Simulation summary

amorphous SiO2 with 4.1 OH per nm², MoO2Cl2 adsorbed on a full inhibitor layer of aniline (bound by aniline + OH* → C6H6N* + H2O; 3.4 per nm²), less one molecule per cell,, 1.45 nm² cell, gas at 10 Pa by transition-state theory on rev-vdW-DF2//r2SCAN+rVV10 (remark: not checked against measurements; one patch of a glass that a learned potential made; the slab has a lower form; with estimated vibrations) → log10 of the equilibrium fractional coverage of the molecular (non-dissociated) precursor state at 400 °C, ignoring its reactions -9.9
clean Ru(0001) surface, tetrakis(dimethylamido)hafnium adsorbed on a full inhibitor layer of trimethoxy(propyl)silane (bound by Si(nPr)(OMe)3 → SiC6H15O3* + ½ H2; 1.9 per nm²), less one molecule per cell,, 1.57 nm² supercell, gas pressure 10 Pa by transition-state theory on rev-vdW-DF2//r2SCAN+rVV10 (remark: not checked against measurements; with estimated vibrations) → log10 of the equilibrium fractional coverage of the molecular (non-dissociated) precursor state at 250 °C, ignoring its reactions -5.0
bare W(110), tetrakis(dimethylamido)hafnium adsorbed on a full inhibitor layer of chlorotrimethylsilane (bound by SiMe3Cl → SiC3H9* + Cl*; 2.0 per nm²), 1.48 nm² cell, gas at 10 Pa by transition-state theory on r2SCAN+rVV10 (remark: not checked against measurements; the inhibitors move aside, over an unknown barrier; with estimated vibrations) → log10 of the equilibrium fractional coverage of the molecular (non-dissociated) precursor state at 250 °C, ignoring its reactions -7.0
amorphous Al2O3 surface with an OH density of 7.2 nm⁻², MoO2Cl2 adsorbed on a full inhibitor layer of butylphosphonic acid (bound by BuPO3H2 + OH* → PC4H10O3* + H2O; 5.4 per nm²), less one molecule per cell,, 1.11 nm² supercell, gas pressure 10 Pa by transition-state theory on HSE06-D3(BJ)//r2SCAN+rVV10 (remark: not checked against measurements; one patch of a glass that a learned potential made; the reference layer relaxed to a lower form; the slab has a lower form; with estimated vibrations) → log10 of the equilibrium fractional coverage of the molecular (non-dissociated) precursor state at 400 °C, ignoring its reactions -5.8
amorphous Si3N4 with 4.3 NH2 and 4.3 NH per nm², carrying the product of Ru(chd)(CO)3 → Ru(chd)(CO)2* + CO, H2 adsorbed, 1.16 nm² supercell, gas pressure 10 Pa by transition-state theory on r2SCAN+rVV10 (remark: not checked against measurements; one patch of a glass that a learned potential made; the slab has a lower form) → log10 of the equilibrium fractional coverage of the molecular (non-dissociated) precursor state at 250 °C, ignoring its reactions -7.0
amorphous HfO2 surface with an OH density of 6.7 nm⁻², tetrakis(dimethylamido)hafnium adsorbed on a full inhibitor layer of ethanethiol (bound by EtSH + OH* → C2H5S* + H2O; 3.3 per nm²), 1.19 nm² supercell, gas pressure 10 Pa by transition-state theory on optB88-vdW//r2SCAN+rVV10 (remark: not checked against measurements; one patch of a glass that a learned potential made; with estimated vibrations) → log10 of the equilibrium fractional coverage of the molecular (non-dissociated) precursor state at 250 °C, ignoring its reactions -12.8
clean Mo(110) surface, bis(acetylacetonato)dioxomolybdenum adsorbed on a full inhibitor layer of aniline (bound by aniline → C6H6N* + ½ H2; 2.6 per nm²), 1.54 nm² supercell, gas pressure 10 Pa by transition-state theory on rev-vdW-DF2//r2SCAN+rVV10 (remark: not checked against measurements; with estimated vibrations) → log10 of the equilibrium fractional coverage of the molecular (non-dissociated) precursor state at 250 °C, ignoring its reactions -5.7